compound; space group; case; theory; remark; result; measured
Ta2NbWO8; P-1; -; DFT (PBEsol); -; density of states within about 0.4 eV of the Fermi level 0.426 states/eV per atom; -
tetragonal Al2 Ni1 Ru1; P4/mmm; under biaxial strain of -3% in the (001) plane; PET-OMat-S (machine-learned potential); -; lowest optical phonon at the zone centre (negative if imaginary) 174.1 cm⁻¹; -
tetragonal Hf3 O8 Sn1; P-4m2; 12 GPa; DFT (PBEsol); doubtful; hole mass (harmonic mean over directions) 1.429 m_e; -
WMoSe4; P-6m2; -1% biaxial strain in the (0001) plane; DFT-LDA; -; electron effective mass 0.50 m_e; -
orthorhombic Al2 As1 Ga1 In1 P3; Amm2; Amm2 atomic arrangement with 50% mixed pairs; PET-MAD-S 1.6 (machine-learned potential); -; energy relative to the Pmm2 order 12.56 meV/atom; -
trigonal B1 Mn1 N2; P-3m1; 8 GPa; TPSS; -; density of states within about 0.2 eV of the Fermi level 0.498 states/eV per atom; -
tetragonal C5 Ta3 W2; I4/mmm; -; r2SCAN meta-GGA; -; density of states within about 0.2 eV of the Fermi level 0.320 states/eV per atom; -
C11b Cr2Al; I4/mmm; +1% strain applied along the [110] axis; CHGNet 0.3.0 (machine-learned potential); -; volume 12.6 Å³/atom; -
tetragonal Cl1 F4 K1; I4/mcm; -; r2SCAN+D3(BJ); doubtful: it includes the strain energy of another functional's geometry; formation energy -1.57 eV/atom; -
tetragonal Ga1 N2 Sc1; P4/mmm; -; DFT (PBEsol); -; "lattice constant a 3.086 Å; lattice constant c 4.397 Å; density 5.660 g/cm³; mean distance to the nearest neighbour 2.182 Å"; -
Mo1 Nb1 S1 Se3; -; nanosheet; DFT (PBEsol); -; "mean distance to the nearest neighbour 2.468 Å; height between the outermost atoms 3.378 Å; lattice constant a 3.328 Å; lattice constant b 5.755 Å; mean distance from the Nb site to its 6 nearest neighbours 2.529 Å"; -
zinc blende InSb; -; -2% strain applied along the [001] axis; DFT (PBEsol); -; calculated band gap 0.00 eV; unstrained InSb (sphalerite, F-43m): band gap 0.17 eV (300 K, direct)
orthorhombic Ge1 O2 S2 Sn1; Cmmm; 12 GPa; DFT (PBE); doubtful; density of states within about 0.2 eV of the Fermi level 0.076 states/eV per atom; -
sphalerite (ZnS); -; -; r2SCAN+D3(BJ)+SOC; -; calculated smallest direct gap 2.755 eV; band gap 3.8 eV (sphalerite, p-type)
CdZn2S3; P63mc; -; DFT (PBEsol); -; "shear modulus (Hill average) 26.27 GPa; Young's modulus (Hill average) 70.10 GPa; elastic constant C11 103.9 GPa; elastic constant C12 53.21 GPa; elastic constant C13 46.73 GPa"; -
orthorhombic Cl2 Li5 P1 S4; Amm2; under biaxial strain of +0.5% in the (001) plane; r2SCAN meta-GGA; -; strain normal to the (001) plane -0.371 %; -